rhombohedral Tl6PbBr8 in R-3, no. 148 was studied in r2SCAN+rVV10, where its splitting of the top two valence bands equals 0.10 eV.

triclinic C28H24CoN4O10 in P-1, no. 2 was studied in r2SCAN+rVV10, where its shear modulus G equals 9.6 GPa, its Young's modulus (Y) equals 25.0 GPa, its ν equals 0.30, its density equals 1.71 g cm⁻³, its inverse volume compressibility equals 15.9 GPa and its universal anisotropy index A^U equals 4.6.

Within r2SCAN+rVV10, CsReCl6 in C2/c is found to have a Re 5d partial density of states at the Fermi level per eV per Re atom of 2.50 and a Cl 3p partial density of states at the Fermi level per eV per Cl atom of 0.40.

Within DFT-r2SCAN, orthorhombic VFeAs2 in Pmn21, no. 31 is found to have a B0 of 124 GPa.

monoclinic LiTl2USe4 in P2/m, no. 10 was studied in r2SCAN+rVV10, where its electron density-of-states effective mass equals 5.7 m_0, its conduction-band effective DOS at 300 K equals 3.4e+20 cm^-3, its energy difference from the first conduction band to the next with the same spin equals 0.08 eV, its effective mass of a hole (m*h) equals 1.1 m_0, its m*_DOS,h equals 2.2 m_0 and its valence band effective density of states Nv at 300 K equals 7.9e+19 cm^-3.

La4PtSn3 in Pmm2 was studied in DFT-r2SCAN, where its computed band gap Eg equals 0.00 eV.

Within r2SCAN+rVV10, rhombohedral NaPaCl6 in R-3, no. 148 is found to have a hull distance of 0.0 meV per atom, a cohesive energy per atom of 4.17 eV/atom, a density of 3.46 g cm⁻³ and a DFT+SOC formation energy of -2.198 eV/atom.

Within DFT-r2SCAN, hexagonal CaNi3B2 in P6/mmm, no. 191 is found to have a real part of the dielectric function at 633 nm of -6.8 and an imaginary relative permittivity (2nk) at 633 nm of 18.

The 121Sb Mössbauer effect in tetragonal ScZrSb2 in I41/amd, no. 141 was studied in r2SCAN+rVV10, where its isomer shift (IS) at the Sb site relative to InSb equals 1.52 mm/s, its Sb quadrupole interaction eQV_zz equals -0.35 mm/s, its Vzz at the Sb nucleus equals 0.79 ×10²¹ V/m² and its η of the EFG at Sb equals 0.52.

tetragonal In6SnBi in P4/mmm, no. 123 was studied in DFT-r2SCAN, where its real part of the dielectric function at 633 nm equals -37 and its imaginary relative permittivity (2nk) at 633 nm equals 25.

Within r2SCAN+rVV10, orthorhombic RbTlAu2I4 in I222, no. 23 is found to have a V/N of 38.0 Å^3/atom.

Within r2SCAN+U, triclinic V2(HPO4)3(PO4) in P1, no. 1 is found to have an electron effective mass at 3° from the a axis of 1.4 m_0, an effective electron mass at 15° to the [011] direction of 3.9 m_0 and an effective electron mass at 9° to the [01−1] direction of 7.3 m_0.

rhombohedral Li2TiCl6 in R-3, no. 148 was studied in r2SCAN+rVV10, where its average QTAIM atomic volume of Li equals 3.5 Å³, its average QTAIM atomic volume of Ti equals 8.2 Å³ and its average QTAIM atomic volume of Cl equals 28.8 Å³.

tetragonal Y5Au2Sn in I4/mcm, no. 140 was studied in DFT-r2SCAN, where its reflectivity for light of wavelength 450 nm equals 42 %, its reflectivity for light of wavelength 550 nm equals 47 %, its reflectivity for light of wavelength 633 nm equals 54 % and its reflectivity for light of wavelength 650 nm equals 54 %.

Within r2SCAN+rVV10, monoclinic Rb2SiOS2 in C2/m, no. 12 is found to have a Vzz at the Si nucleus of 3.46 ×10²¹ V/m², a η of the EFG at Si of 0.19, a Vzz at the O nucleus of 6.25 ×10²¹ V/m², a η of the EFG at O of 0.94, an O quadrupolar coupling magnitude of 3.87 MHz and a highest zero-field quadrupole resonance frequency of the O nuclei of 1.03 MHz.

Within DFT-r2SCAN, orthorhombic SrTi4N6 in Cmcm, no. 63 is found to have an average QTAIM atomic volume of Sr of 14.3 Å³, an average QTAIM atomic volume of Ti of 7.6 Å³ and an average QTAIM atomic volume of N of 12.7 Å³.